* SnMgNa<sub>2</sub>S<sub>4</sub> (I-42m, No. 121): r²SCAN, of the electrons alone, at long wavelengths refr. index 1.928, birefringence δ 0.101
* strontium magnesium tungstate (Sr<sub>2</sub>MgWO<sub>6</sub>) (I4/m, No. 87): r²SCAN, of the electrons alone, at long wavelengths refr. index 2.013, birefringence δ 0.011